Calculated properties

## wurtzite AlN (P63mc), B on Al's site next to Sc on Al's site, charge -1, spin 1/2, about C1 symmetry, nucleus: Al with 4 N at 1.82 to 1.90 Å, 3.25 Å from the atom with the most spin
r2SCAN on HSE06 geometries results
remark: the isotropic part lacks core polarization
isotropic ²⁷Al hyperfine coupling a: 55.7 MHz
axial ²⁷Al hyperfine coupling b (A∥ = a + 2b): 1.94 MHz